[PBEsol] hydroxylated (001) surface of monoclinic ZrO2 with 7.5 bridging OH groups per nm², band of the bend of OH bonded to two Zr (the 2nd highest in wavenumber of 4 such; one mode per cell) at the reacting site before the step O-H* + SiMe3(NMe2) → O-SiMe3* + HNMe2, cell area 1.1 nm² (remark: not checked against measurements): infrared intensity per cell for polarization perpendicular to the surface = 25 km/mol
[HSE06 on r2SCAN+rVV10 geometries] polar o-HfO2 co-doped on the cation sublattice with La (6.25%) and Ta (6.25%), coherent with the (001) plane of the polar phase at -2% biaxial strain, in its own most stable orientation, one SQS supercell (Hf28La2Ta2O64) (remark: not checked against measurements): relative energy with respect to the ferroelectric Pca2_1 film = -32.0 meV per formula unit
[RPBE//rev-vdW-DF2] N2H4* → NH2NH* + H* on EtCp-precovered Ir(111) (1.9 EtCp/nm²), surface cell area 1.61 nm² (remark: the clean surface's cell may differ in width): difference in gas-referenced transition-state energy between the covered and clean surfaces (covered − clean) = 0.52 eV
[B3LYP-D4/C-PCM] the intermediate in the aqueous cleavage of the In-P bond of In(OH)2(H2O)-PH2 (a cluster model of InP) by acid hydrolysis with H3O⁺, no further explicit waters, etchant at 1 mol/L, hydrolysis; at this point: with the bond whole and no new group other than water on the metal: In–P_LG distance (LG: leaving group) = 2.607 Å